At the r²SCAN level, Ga at infinite dilution in RuZr<sub>3</sub>O (No. 63) (remark: it replaces Ru) shows a heat of solution at saturation of 0.21 eV and a change of volume of 1.2 Å³ per solute atom. According to r²SCAN, a dilute Hf substitutional on vanadium (Hf<sub>V</sub>) in V<sub>8</sub>N (No. 136) has a heat of solution at saturation of 1.05 eV and a change of volume of 8.0 Å³ per solute atom. At the r²SCAN level, Se at infinite dilution in Ta<sub>2</sub>N (No. 162) (remark: it replaces Ta) shows a heat of solution at saturation of 4.02 eV and a change of volume of 5.3 Å³ per solute atom. At the r²SCAN level, Co at infinite dilution in OsPbO<sub>3</sub> (No. 227) (remark: it replaces Os) shows a heat of solution at saturation of -0.08 eV and a change of volume of -5.1 Å³ per solute atom. At the r²SCAN level, Sr at infinite dilution in Rh<sub>2</sub>Y<sub>3</sub>Si<sub>3</sub> (No. 63) (remark: it replaces Y) shows a heat of solution at saturation of 0.80 eV and a change of volume of 6.8 Å³ per solute atom. At the r²SCAN level, Ag at infinite dilution in NiSrGe<sub>3</sub> (No. 107) (remark: it replaces Ni) shows a heat of solution at saturation of 0.48 eV and a change of volume of 14.2 Å³ per solute atom. At the r²SCAN level, a dilute Ag solute in Hf2TiN2 (C2/m) (remark: it replaces Ti) shows a heat of solution at saturation of 2.67 eV and a change of volume of 3.7 Å³ per solute atom. According to r²SCAN, Bi at infinite dilution in CrB-type VB (remark: it replaces V) has a heat of solution at saturation of 7.78 eV and a change of volume of 11.1 Å³ per solute atom. According to r²SCAN, As at infinite dilution in In<sub>3</sub>Zr (No. 139) (remark: it replaces In) has a heat of solution at saturation of 0.95 eV and a change of volume of -5.3 Å³ per solute atom. At the r²SCAN level, a dilute N substitutional on S (NS) in pentlandite-type RhCo<sub>8</sub>S<sub>8</sub> shows a heat of solution at saturation of 0.51 eV and a change of volume of -5.9 Å³ per solute atom. At the r²SCAN level, P at infinite dilution in GaRu<sub>5</sub>Sc<sub>2</sub>Si<sub>2</sub> (No. 127) (remark: it replaces Si) shows a heat of solution at saturation of 0.11 eV and a change of volume of -1.4 Å³ per solute atom. At the r²SCAN level, Ru at infinite dilution in CrNbGe (No. 189) (remark: it replaces Cr) shows a heat of solution at saturation of 0.45 eV and a change of volume of -0.1 Å³ per solute atom.